r²SCAN run on Al₂Si₂Y [P-3m1] finished: modulus of rigidity (G) = 47 GPa, Young's modulus (Y) = 118 GPa
r2SCAN+rVV10 run on IrSiV [F-43m] finished: modulus of rigidity (G) = 89 GPa, Young's modulus (Y) = 236 GPa
PBE run on InIr₂Y₂ [P4/mbm] finished: modulus of rigidity (G) = 34 GPa, Young's modulus (Y) = 92 GPa
PBE run on B₁₀Nb₂Tb₃ [P6/mmm] finished: modulus of rigidity (G) = 196.4 GPa, Young's modulus (Y) = 448 GPa